{"compound": "an intermediate of the gas-phase ligand exchange MoCl4 + AlH3 → MoHCl3 + AlH2Cl", "system": "triplet, with both the old and the new bonds", "method": "ωB97M-V//ωB97X-D3(BJ)", "remark": "not checked against measurements", "298 K enthalpy referenced to the isolated reactants [kJ mol⁻¹]": -114.1}
{"compound": "the product complex of the gas-phase ligand exchange Al(CH3)2Cl + SiH2Cl2 → Al(CH3)Cl2 + SiH2ClCH3", "system": "singlet", "method": "r2SCAN-D4//ωB97X-D3(BJ)", "remark": "not checked against measurements", "298 K enthalpy referenced to the isolated reactants [kJ mol⁻¹]": -118.1}
{"compound": "reactant-complex minimum on the gas-phase potential energy surface for the addition WO2Cl2 + HCHO → W(HCOO)(OH)Cl2", "system": "calculated as a singlet", "method": "PBE0-D3(BJ)//ωB97X-D3(BJ)", "remark": "not checked against measurements; strong spin-orbit coupling is left out", "298 K enthalpy referenced to the isolated reactants [kJ mol⁻¹]": -37.2}
{"compound": "pre-reaction complex for the gas-phase abstraction reaction RhCl(PF3)2 + CH3 → Rh(PF3)2 + CH3Cl", "system": "S = 1/2", "method": "r2SCAN-D4//ωB97X-D3(BJ)", "remark": "not checked against measurements", "298 K enthalpy referenced to the isolated reactants [kJ mol⁻¹]": -94.2}
{"compound": "product complex of the gas-phase protolysis Rh(CH2CHCH2)3 + (CH3)3CNH2 → Rh((CH3)3CNH)(CH2CHCH2)2 + CH3CHCH2", "system": "calculated as a singlet", "method": "PW6B95-D3(BJ)//ωB97X-D3(BJ)", "remark": "not checked against measurements", "298 K enthalpy referenced to the isolated reactants [kJ mol⁻¹]": 51.5}
{"compound": "reactant complex of the gas-phase reaction CoCp(CO) + Si(NH2)4 → CoH(NHSi(NH2)3)Cp(CO)", "system": "triplet; second reactant: a molecular model of an amino group; surface modeled: silicon nitride", "method": "ωB97M-V//ωB97X-D3(BJ)", "remark": "not checked against measurements", "298 K enthalpy referenced to the isolated reactants [kJ mol⁻¹]": -61.3}
{"compound": "reactant-side complex (gas-phase insertion, RhCl3 + SiCl2 → Rh(SiCl3)Cl2)", "system": "calculated as a singlet", "method": "PBE0-D3(BJ)//ωB97X-D3(BJ)", "remark": "not checked against measurements; a ground state's spin is unsure", "298 K enthalpy referenced to the isolated reactants [kJ mol⁻¹]": -133.7}
{"compound": "prereaction complex for gas-phase formation of Zn(NH2NH)(C2H5) and C2H6 from Zn(C2H5)2 and N2H4 by protonolysis", "system": "calculated as a singlet", "method": "PW6B95-D3(BJ)//ωB97X-D3(BJ)", "remark": "not checked against measurements", "298 K enthalpy referenced to the isolated reactants [kJ mol⁻¹]": -38.6}
{"compound": "an intermediate of the gas-phase ligand exchange AlH(CH3)2 + Al(C2H5)3 → AlH(C2H5)(CH3) + Al(C2H5)2(CH3)", "system": "singlet, with both the old and the new bonds", "method": "PW6B95-D3(BJ)//ωB97X-D3(BJ)", "remark": "not checked against measurements", "298 K enthalpy referenced to the isolated reactants [kJ mol⁻¹]": -96.5}
{"compound": "reactant complex of the gas-phase reaction HfCpCl3 + HOSiH2OSiH2OH → Hf(OSiH2OSiH2OH)Cl3 + CpH", "system": "singlet; second reactant: a molecular model of a pair of neighbouring silanols; surface modeled: silica", "method": "PBE0-D3(BJ)//ωB97X-D3(BJ)", "remark": "not checked against measurements", "298 K enthalpy referenced to the isolated reactants [kJ mol⁻¹]": -82.6}
{"compound": "reactant complex of the gas-phase protolysis Rh(acac)(cod) + CH3OH → Rh(CH3O)(cod) + Hacac", "system": "singlet; Hacac: acetylacetone (enol), acac: acetylacetonate, cod: 1,5-cyclooctadiene", "method": "ωB97M-V//ωB97X-D3(BJ)", "remark": "not checked against measurements", "298 K enthalpy referenced to the isolated reactants [kJ mol⁻¹]": -28.7}
{"compound": "product complex for the gas-phase ligand-exchange reaction SiHCl3 + Al(C2H5)3 → SiHCl2CH2CH3 + Al(C2H5)2Cl", "system": "calculated as a singlet", "method": "PW6B95-D3(BJ)//ωB97X-D3(BJ)", "remark": "not checked against measurements", "298 K enthalpy referenced to the isolated reactants [kJ mol⁻¹]": -150.2}
{"compound": "reactant complex of the gas-phase ligand exchange RuCp2 + AlCl3 → RuCpCl + AlCpCl2", "system": "calculated as a singlet", "method": "PW6B95-D3(BJ)//ωB97X-D3(BJ)", "remark": "not checked against measurements", "298 K enthalpy referenced to the isolated reactants [kJ mol⁻¹]": -64.1}
{"compound": "reactant complex of the gas-phase ligand exchange SiH3N(CH3)2 + AlH(CH3)2 → SiH4 + Al(N(CH3)2)(CH3)2", "system": "calculated as a singlet", "method": "PW6B95-D3(BJ)//ωB97X-D3(BJ)", "remark": "not checked against measurements", "298 K enthalpy referenced to the isolated reactants [kJ mol⁻¹]": -98.2}
{"compound": "reactant complex of the gas-phase reaction HCl + Si(NH2)3 → H + SiCl(NH2)3", "system": "doublet; second reactant: a molecular model of a K centre, which is a threefold Si with an unpaired electron; surface modeled: silicon nitride", "method": "PBE0-D3(BJ)//ωB97X-D3(BJ)", "remark": "not checked against measurements", "298 K enthalpy referenced to the isolated reactants [kJ mol⁻¹]": -38.4}
{"compound": "reactant complex of the gas-phase reaction HfCpCl3 + Si(NH2)4 → Hf(NHSi(NH2)3)Cl3 + CpH", "system": "singlet; second reactant: a molecular model of an amino group; surface modeled: silicon nitride", "method": "PBE0-D3(BJ)//ωB97X-D3(BJ)", "remark": "not checked against measurements", "298 K enthalpy referenced to the isolated reactants [kJ mol⁻¹]": -123.0}
{"compound": "entrance-channel complex of the gas-phase CuCl + Si2H6 → Cu(SiH3) + SiH3Cl silylation", "system": "calculated as a singlet", "method": "PW6B95-D3(BJ)//ωB97X-D3(BJ)", "remark": "not checked against measurements", "298 K enthalpy referenced to the isolated reactants [kJ mol⁻¹]": -106.4}
{"compound": "gas-phase SiHCl3···AlI3 adduct formed prior to ligand exchange to SiHCl2I and AlClI2", "system": "calculated as a singlet", "method": "ωB97M-V//ωB97X-D3(BJ)", "remark": "not checked against measurements", "298 K enthalpy referenced to the isolated reactants [kJ mol⁻¹]": -29.8}
{"compound": "product complex for the gas-phase ligand-exchange reaction WCl6 + AlI3 → WCl5I + AlClI2", "system": "calculated as a singlet", "method": "ωB97M-V//ωB97X-D3(BJ)", "remark": "not checked against measurements", "298 K enthalpy referenced to the isolated reactants [kJ mol⁻¹]": -50.4}
{"compound": "product complex of the gas-phase protolysis Ir(C2H4)2Cp + HI → Ir(C2H4)2I + CpH", "system": "calculated as a singlet", "method": "ωB97M-V//ωB97X-D3(BJ)", "remark": "not checked against measurements", "298 K enthalpy referenced to the isolated reactants [kJ mol⁻¹]": -42.9}
{"compound": "intermediate in the insertion TiBr4(g) + SiF2(g) → Ti(SiBrF2)Br3(g)", "system": "spin singlet, original and newly formed bonds coexisting", "method": "PBE0-D3(BJ)//ωB97X-D3(BJ)", "remark": "not checked against measurements", "298 K enthalpy referenced to the isolated reactants [kJ mol⁻¹]": -52.1}
{"compound": "product complex of the gas-phase ligand exchange Si(CH3)3(N(CH3)2) + Zn(C2H5)2 → Si(CH2CH3)(CH3)2(N(CH3)2) + Zn(C2H5)(CH3)", "system": "calculated as a singlet", "method": "PW6B95-D3(BJ)//ωB97X-D3(BJ)", "remark": "not checked against measurements", "298 K enthalpy referenced to the isolated reactants [kJ mol⁻¹]": -44.0}
{"compound": "intermediate formed when NbI5 undergoes gas-phase ligand exchange with BH3 to yield NbHI4 and BH2I", "system": "spin singlet, original and newly formed bonds coexisting", "method": "ωB97M-V//ωB97X-D3(BJ)", "remark": "not checked against measurements", "298 K enthalpy referenced to the isolated reactants [kJ mol⁻¹]": -79.3}
{"compound": "prereaction complex for gas-phase formation of W(NH2NH)F5 and HF from WF6 and N2H4 by protonolysis", "system": "calculated as a singlet", "method": "PBE0-D3(BJ)//ωB97X-D3(BJ)", "remark": "not checked against measurements", "298 K enthalpy referenced to the isolated reactants [kJ mol⁻¹]": -60.7}
{"compound": "the reactant complex of the gas-phase insertion WO2Cl2 + SiF2 → WO2(SiClF2)Cl", "system": "singlet", "method": "ωB97M-V//ωB97X-D3(BJ)", "remark": "not checked against measurements", "298 K enthalpy referenced to the isolated reactants [kJ mol⁻¹]": -41.4}
{"compound": "intermediate of the gas-phase ligand exchange MoO2Cl2 + Al(N(CH3)2)3 → MoO2(N(CH3)2)Cl + Al(N(CH3)2)2Cl", "system": "spin singlet, original and newly formed bonds coexisting", "method": "r2SCAN-D4//ωB97X-D3(BJ)", "remark": "not checked against measurements", "298 K enthalpy referenced to the isolated reactants [kJ mol⁻¹]": -131.3}
{"compound": "reactant complex of the gas-phase ligand exchange Ir(EtCp)(chd) + AlCl3 → Ir(chd)Cl + Al(EtCp)Cl2", "system": "singlet; chd: 1,3-cyclohexadiene", "method": "r2SCAN-D4//ωB97X-D3(BJ)", "remark": "not checked against measurements", "298 K enthalpy referenced to the isolated reactants [kJ mol⁻¹]": -73.5}
{"compound": "the product complex of the gas-phase abstraction TiCpCl3 + SiH3 → TiCpCl2 + SiH3Cl", "system": "doublet", "method": "PW6B95-D3(BJ)//ωB97X-D3(BJ)", "remark": "not checked against measurements", "298 K enthalpy referenced to the isolated reactants [kJ mol⁻¹]": -141.7}
{"compound": "reactant complex of the gas-phase protolysis Ru(EtCp)(dmpd) + HCOOH → Ru(EtCp)(HCOO) + Hdmpd", "system": "singlet; Hdmpd: 2,4-dimethyl-1,3-pentadiene, dmpd: 2,4-dimethylpentadienyl", "method": "r2SCAN-D4//ωB97X-D3(BJ)", "remark": "not checked against measurements", "298 K enthalpy referenced to the isolated reactants [kJ mol⁻¹]": -39.5}
{"compound": "reactant-complex minimum on the gas-phase potential energy surface for WCl5 + Si(OH)(CH3)(OSiH3)2 → W(OSi(CH3)(OSiH3)2)Cl4 + HCl", "system": "doublet; second reactant: a molecular model of a silanol beside a methyl; surface modeled: a low-k organosilicate", "method": "PBE0-D3(BJ)//ωB97X-D3(BJ)", "remark": "not checked against measurements; strong spin-orbit coupling is left out", "298 K enthalpy referenced to the isolated reactants [kJ mol⁻¹]": -84.5}
{"compound": "the reactant complex of the gas-phase reaction Hf(CH3O)3Cp + Si(NH2)4 → Hf(CH3O)2(NH2)Cp + Si(NH2)3(OCH3)", "system": "singlet; second reactant: a molecular model of an amino group; surface modeled: silicon nitride", "method": "r2SCAN-D4//ωB97X-D3(BJ)", "remark": "not checked against measurements", "298 K enthalpy referenced to the isolated reactants [kJ mol⁻¹]": -49.7}
{"compound": "encounter complex of WF6 and (CH3)2NNH2 in the gas-phase protolysis yielding W(CH3N(CH3)NH)F5 and HF", "system": "calculated as a singlet", "method": "PW6B95-D3(BJ)//ωB97X-D3(BJ)", "remark": "not checked against measurements", "298 K enthalpy referenced to the isolated reactants [kJ mol⁻¹]": -51.6}